PdAuBi4 (P21/c), (001) surface, 10.2 Å film
functional: DFT-PBEsol
work function Φ: 3.92 eV

BiSc$_2$Se(10$\bar{1}$0) surface (R$\bar{3}$m), slab thickness = 3.4 Å
functional: DFT-PBEsol
work function Φ: 4.05 eV

PtCaBa(100) surface (P4/nmm), slab thickness = 4.7 Å
functional: optPBE-vdW
work function Φ: 2.55 eV

Ni$_2$Co$_2$Fe(110) surface (I4mm), slab thickness = 3.5 Å
functional: DFT-PBEsol
work function Φ: 4.83 eV

Ni$_3$Fe$_2$Mn(101) surface (P4/mmm), slab thickness = 4.8 Å
functional: DFT-HSE06
work function Φ: 4.18 eV

Sn$_4$ZnRh$_2$(10$\bar{1}$1) surface (R$\bar{3}$m), slab thickness = 11.1 Å
functional: r2SCAN-L
work function Φ: 4.37 eV

WNbS$_3$Se (Pm), two-dimensional (2D) nanosheet, layer count 2
functional: HISS
remark: doubtful
work function Φ: 5.94 eV

CaAu4Ag2 (I4/mmm), (101) surface, 4.3 Å film
functional: DFT-PBEsol
work function Φ: 4.99 eV

La$_6$NSe$_3$S$_2$(010) surface (C2/m), slab thickness = 12.3 Å
functional: WC
work function Φ: 2.38 eV

In$_2$ZnSc, slab cut parallel to the (001) plane, ~7 Å thick ({0001} of the parent hexagonal lattice), outermost In replaced by Mg
functional: DFT-PBEsol
work function Φ: 3.75 eV

Ca2Ni2Ge, (100) film, about 9 Å thick (on the ordered crystal's own axes), with Li for the outermost Ca
functional: DFT-r2SCAN
work function Φ: 3.44 eV

InAu$_2$Mg$_3$(101) surface (P4/mmm), slab thickness = 9.4 Å
functional: r2SCAN+D3(BJ)-ATM
work function Φ: 3.89 eV

ZnMgSr$_2$, slab cut parallel to the (110) plane, slab thickness of about 14 Å, surface indexed in the ordered cell
functional: vdW-DF3-opt1
work function Φ: 2.92 eV

SnV$_8$(101) surface (I4/mmm), slab thickness = 8.6 Å
functional: N12
work function Φ: 3.35 eV

CrMo(110) surface (Pm$\bar{3}$m), slab thickness = 12.7 Å
functional: DFT-r2SCAN
work function Φ: 4.67 eV

Ni$_2$CoRu(10$\bar{1}$0) surface (R$\bar{3}$m), slab thickness = 5.9 Å
functional: DFT-r2SCAN
remark: doubtful
work function Φ: 4.66 eV

AlGa$_2$Ni$_3$(110) surface (P4/mmm), slab thickness = 6.1 Å
functional: HSE12
work function Φ: 4.79 eV

BiAuPd$_4$Mg$_2$(11$\bar{2}$0) surface (R$\bar{3}$m), slab thickness = 11.3 Å
functional: r2SCAN+SOC
work function Φ: 4.29 eV

FeScC$_2$(100) surface (P4/nmm), slab thickness = 6.6 Å
functional: DFT-r2SCAN
work function Φ: 3.64 eV

AlCu$_2$Ag(100) surface (Pmmn), slab thickness = 4.3 Å
functional: HSEsol
work function Φ: 4.42 eV

TiNb$_2$C$_3$(010) surface (C2/m), slab thickness = 9.3 Å
functional: WC
work function Φ: 3.84 eV

Ba2PtSi (R3m), (11-20) surface, 6.5 Å film
functional: DFT-PBEsol
work function Φ: 2.65 eV

In$_5$ZnPd$_6$(010) surface (C2/m), slab thickness = 20.5 Å
functional: DFT-HSE06
work function Φ: 4.50 eV

HfZr2 (P6/mmm), (10-10) surface, 4.3 Å film
functional: HISS
work function Φ: 3.27 eV